Computed values

When a single gas-phase pair of neutral Mg and Au atoms (lowest electronic state found, relative to the separate atoms) is calculated with scalar-relativistic r2SCAN (remark: not checked against measurements), the interaction energy (0.6 Å apart) is 781.0 eV, the interaction energy (0.7 Å apart) is 461.6 eV, the interaction energy (0.8 Å apart) is 284.9 eV, the interaction energy (0.9 Å apart) is 180.7 eV, the interaction energy (1 Å apart) is 116.7 eV and the interaction energy (1.1 Å apart) is 75.14 eV.
We ran HSE06 on r2SCAN geometries on an O atom (bonded to 1 Ga and 2 Zn; 2.87 Å from the defect) at an O vacancy holding one H (charge -1; as H on metal; the missing O was bonded to 2 In and 1 Ga; nearest metals Ga at 2.0 Å, In at 2.6 Å, In at 2.9 Å, Ga at 2.9 Å and Zn at 3.3 Å) in low-density a-InGaZnO4 model with ρ = 5.53 g·cm⁻³ (remark: such values missed their lab check; a learned potential made the glass; metals trap two of the electrons, and in HSE06 such forms are almost never as stable as charge +1) and found that its quadrupole coupling C_Q of ¹⁷O is 3.85 MHz.